Computed values

crystal & symmetry & theory & largest absolute integrated magnetization in any Cd atomic sphere [μ_B] & largest absolute integrated magnetization in any F atomic sphere [μ_B] \\
\hline
Rb$_{2}$NaCdF$_{6}$ & #225 & HSE06 & 0.22 & 0.14 \\